* BaPbTa15O32 (R3): LAK (remark: doubtful: it includes the strain energy of another functional's geometry) energy of mixing from Ba2Ta15O32 and Pb2Ta15O32 in the R-3 structure 1.237 meV/atom